First-principles data

Hf2 S1 Se5 W1 (space group #8) by rev-vdW-DF2 -> atomic volume 22 Å3/atom
ordered Hf0.5Ti0.5Se2 (space group #12) by BEEF-vdW -> atomic volume 26 Å3/atom
CaPt2ZnSi (space group P4/nmm) by r²SCAN -> atomic volume 18 Å3/atom
Ga3 La1 Zn1 (space group #119) by PET-MAD-S 1.6 (machine-learned potential) -> atomic volume 20 Å3/atom
Bi4 Sb1 Sc5 (space group #71) by PET-OMat-S (machine-learned potential) -> atomic volume 27 Å3/atom
ordered SnSe0.5Te0.5 (space group #31) by vdW-DF3-opt1 -> atomic volume 29 Å3/atom
Al4 Cu1 Ni1 (space group #12) by BEEF-vdW -> atomic volume 14 Å3/atom
thortveitite-type scandium digermanate, at p = 12 GPa by DFT-LDA -> atomic volume 11 Å3/atom